DFT results

When Mn4VHf [#160] is calculated with r²SCAN, the unscreened plasma energy of the conduction electrons is 3.47 eV, the minimum Drude plasma frequency over polarization directions is 3.28 eV, the energy of the lowest plasmon mode is 17.03 eV, the solar absorptance of an opaque sample is 43 %, the fraction of daylight transmitted by a 10-nm-thick film is 18 % and the width of the hyperbolic region is 0.00 eV.
When skutterudite Pt4BaGe12 is calculated with r²SCAN, the ε2^inter(0.5 eV) is 129, the ε2^inter(0.75 eV) is 79, the ε2^inter(1 eV) is 58, the ε2^inter(1.25 eV) is 28, the ε2^inter(1.5 eV) is 14 and the ε2^inter(2 eV) is 12.
We ran r²SCAN on GaNaTeO5 [#15] and found that its number of 4s electrons per gallium atom in filled states is 0.5, its VBM-referenced center of mass of the occupied Ga 4s partial DOS is -5.90 eV, its number of 4p electrons per gallium atom in filled states is 0.8, its VBM-referenced center of mass of the occupied Ga 4p partial DOS is -3.61 eV, its number of 5s electrons per tellurium atom in filled states is 0.7 and its VBM-referenced center of mass of the occupied Te 5s partial DOS is -9.62 eV.
We ran r2SCAN+rVV10 on C16H14AuI3N2S4 [#11] and found that its number of 2p electrons per carbon atom in filled states is 2.8, its VBM-referenced center of mass of the occupied C 2p partial DOS is -5.61 eV, its number of 3p electrons per sulfur atom in filled states is 4.0, its VBM-referenced center of mass of the occupied S 3p partial DOS is -3.72 eV, its number of 5p electrons per iodine atom in filled states is 5.2 and its VBM-referenced center of mass of the occupied I 5p partial DOS is -1.38 eV.